| Compound | Symmetry | Case | Functional | Remark | Result |
|---|---|---|---|---|---|
| amorphous HfO2 with 6.7 F per nm² | - | Zn atom (bonded to 2 C, and to Hf of the surface) of intact adsorbed ZnEt2, coverage 0.84 per nm² | r²SCAN ΔSCF on r²SCAN+rVV10 geometries | not checked against measurements; one small patch, and a learned potential made the glass; the surface is metastable, as it has a lower form; a bond of the surface opens | Zn 2p3/2 binding-energy shift from the gas-phase ZnEt2 reference (Zn bonded to 2 C) -0.72 eV; initial-state part of the Zn 2p3/2 shift (relative to Zn bonded to 2 C in gaseous ZnEt2) 0.52 eV; final-state (screening) part of the Zn 2p3/2 shift (relative to Zn bonded to 2 C in gaseous ZnEt2) -1.24 eV |
| rutile titania | P4_2/mnm, no. 136 | Ru_Ti defect, total magnetization (μB): 2 for q = 0, 1 for q = -1 | HISS | depends on the cell's size; the host also self-traps holes; such values missed their lab check | free-to-bound emission linewidth at 0 K (hole capture in charge state -1) 0.58 eV |
| Si/1H-WS2 (one Si atom, free-standing monolayer, one top-side V_S) | - | - | rev-vdW-DF2 on r²SCAN+rVV10 geometries | r2SCAN+rVV10 missed the one such barrier measured; bonds of the sheet break open; the atom probably desorbs more easily than it passes; assumes that the spin changes freely; partly strain, at r2SCAN+rVV10's lattice constant | barrier for passage through the layer for an atom arriving from above, measured from where it lands 4.33 eV; bottom-to-top penetration barrier from the landing site 2.21 eV |
| disilicon dinitride oxide | - | Si PKA, sinoite structure, c < b < a, PKA bonded to 3 N and 1 O, 200-atom cell, 0 K, recoil along [0.15 0.22 -1], 48° from the nearest bond direction, impact parameter 0.8 Å to the N atom 3.1 Å ahead, single trajectory at E_PKA = 61.6 eV | r2SCAN | not checked against measurements | trajectory maximum of E_pot − E_pot(perfect crystal) 48.67 eV |
| Ta(CH3)3Cl2* dissociation to Ta(CH3)3Cl* + Cl* on the (10-12) face of Si-terminated TaSi2 carrying 6.5 CH3 per nm² | - | cell cross-section 1.53 nm^2 | rev-vdW-DF2 | this method missed its lab check on clean surfaces' barriers; the surface itself rearranges; the saddle has no imaginary mode on a rigid slab; the layer rearranges into a higher form than its reference, and a lower one may exist | activation energy (Ea) relative to the adsorbed reactant state 1.79 eV |
| single interstitial Ir atom in a-Si4O5N2 | - | q = -1, midgap Fermi level, mean over the most stable site in each supercell | r²SCAN+rVV10 on r²SCAN geometries | not checked against measurements; a learned potential made the glass | E_sol (ref. bulk Ir) 2.91 eV; formation energy with μ_Ir set to the energy of an isolated Ir atom -4.66 eV |
| MgZn7Se8 | F-43m | Sn on Mg's site, an ordered alloy | HSE06 | the host's gap may be too narrow | (+2/+1) double donor level above the valence band 1.43 eV; (+2/+1) double donor level below the conduction band 1.06 eV; (+1/0) donor level above the valence band 1.76 eV; (+1/0) donor level below the conduction band 0.73 eV |
| rutile stannic oxide | P4_2/mnm, no. 136 | P_O defect, total magnetization (μB): 1 for q = +4, 0 for q = +3 | DD-r²SCAN | it has rearranged away from the named sites; one charge is never the lowest (negative U); the same atoms are lower as another defect; an unsure charge correction; such values missed their lab check | Franck-Condon photoionization energy for electron release from charge +3 1.57 eV; photon energy of vertical emission on hole capture at charge +3, if radiative 2.41 eV |